DFT results

Hf₅C₄N [C2/m] by BEEF-vdW -> DOS within ~0.2 eV of EF 0.153 states/eV per atom
Sc₃AlAs₄S₁₆ [I4̄] by HSE06 hybrid DFT -> electron effective mass 0.77 m₀
IrNiGe2Si2 [R-3m], neutral Ir vacancy, 24-atom cell, from the pure elements by PET-OMat-S (machine-learned potential) -> defect formation enthalpy ΔHf 1.79 eV
Sr8Ca [I4/mmm], (100) surface, 12.4 Å film by r2SCAN meta-GGA -> vacuum work function 2.60 eV
ZnAl [P4/nmm] by DFT-LDA (remark: doubtful: it includes the strain energy of another functional's geometry) -> formation enthalpy 0.02 eV per atom
ThFe₂Ge₂ [I4/mmm], neutral antisite Fe on the Ge sublattice, 25-atom supercell by AM05 -> DOS within ~0.4 eV of EF 0.900 states/eV per atom, degree of spin polarisation around EF -1.59 %, total spin magnetic moment of the cell 3.491 μB, largest local spin magnetic moment μ_spin 1.728 μB
K₂NaCrH₆ [Fm3̄m], (1 1 0) surface plane, 11.4 Å thin film by DFT (PBEsol) -> net spin moment 0.30 μB/atom
TiIrPt [P63/mmc], (11-20) surface, 8.7 Å film by MACE-MPA-0 (machine-learned potential) -> E_surf 1.93 J/m2
Hf4TiN5 [I4/m], (100) surface, 3.5 Å film by HSE06 hybrid DFT -> vacuum work function 2.54 eV
Pt2CuAl [P4/mmm] by DFT (PBEsol) -> DOS within ~0.4 eV of EF 0.209 states/eV per atom
EuI2 [P21/c], Cl substituting for I (4-fold site), 1 in 16 by r2SCAN meta-GGA -> total spin magnetic moment of the cell 56 μB, largest local spin magnetic moment μ_spin 6.984 μB
LaRhAgGa2 [P4/nmm], (100) surface, 8.6 Å film by OFR2 -> vacuum work function 3.77 eV
Y₆In₅Ga [C2/m], neutral Y monovacancy (next to 1 Ga, 7 In and 6 Y), 36-atom supercell by r2SCAN meta-GGA -> mean radial shift ⟨Δr⟩ of the defect's first neighbours (negative if inward) -0.117 Å, max. displacement of host atoms 0.314 Å
In₂HfCl₂Br₄ [C2/m], (0 0 1) surface plane, 6.0 Å thin film by HISS+SOC -> calculated bandgap energy 4.08 eV
CsPbCl₂Br [P4/mbm], (1 0 1) surface plane, 9.4 Å thin film by SCAN+rVV10 -> E_vac − E_VBM 6.19 eV
Fe₃SnGe, slab model of the (101̄1) surface, thickness ≈ 8 Å, indices referred to the ordered cell, Os substituted for the outermost Fe by DFT (PBEsol) -> nearest-neighbor distance averaged over all atoms 2.490 Å, height difference Δz between the highest and lowest atoms 7.658 Å, nearest-neighbor distance between a substituted site and the rest of the film 2.445 Å